Computed values

Compound, Space group, Method, Remark, B/G ratio, Longitudinal sound velocity [km/s], S-wave velocity VS [km/s], Average sound speed v_avg [km/s], Debye temperature [K], Minimum lattice thermal conductivity κ_min [W/m·K]
Zr4CP2N, "P-3m1, No. 164", DFT (r2SCAN), "metallic, and in good metals electrons carry most of the heat", 1.49, 7.60, 4.52, 5.01, 598, 1.5
LaRhP2, R-3m, DFT (r2SCAN), "metallic, and in good metals electrons carry most of the heat", 1.89, 5.69, 3.17, 3.53, 396, 0.95
Mn2FeSbO6, "P21/c, No. 14", r2SCAN+U, -, 2.17, 7.15, 3.82, 4.27, 574, 1.7
Ca5Pd6Sn6, "Im-3m, No. 229", DFT (r2SCAN), "metallic, and in good metals electrons carry most of the heat", 1.95, 4.15, 2.29, 2.55, 268, 0.60
Ca3AgAu3, "Imm2, No. 44", DFT (r2SCAN), "metallic, and in good metals electrons carry most of the heat", 2.82, 3.17, 1.55, 1.75, 179, 0.41
Y6GaSi2, "Immm, No. 71", DFT (r2SCAN), "metallic, and in good metals electrons carry most of the heat", 1.56, 4.97, 2.92, 3.24, 326, 0.69
Lu2Co3Si5, "C2/c, No. 15", DFT (r2SCAN), "metallic, and in good metals electrons carry most of the heat", 1.65, 5.98, 3.46, 3.84, 474, 1.2
W3MoSe2S6, "P-6m2, No. 187", r2SCAN+rVV10, -, 1.41, 3.91, 2.36, 2.61, 293, 0.68